DFT results

Task: estimate the vdW-DF2 result for a sheet of Li2ReBr6 (P-31m) (2 layers) (remark: not the ground state).
Answer: conduction band minimum below the vacuum level 5.77 eV

Q: What does HSE06 give for the (100) surface of Ti2Pt2In (P4/mbm) (7.4 Å film)?
A: The density of states within about 0.2 eV of the Fermi energy is 0.505 states/eV per atom.